First-principles data

Task: estimate the PBE result for Na2AgCuO4 (Amm2) (+0.5% biaxial strain in the (100) plane).
Answer: calculated band gap 0.3 eV

Q: What does AM05 give for Pb5SSe4 (R3m) (remark: doubtful: it includes the strain energy of another functional's geometry)?
A: The formation energy is -0.4 eV/atom.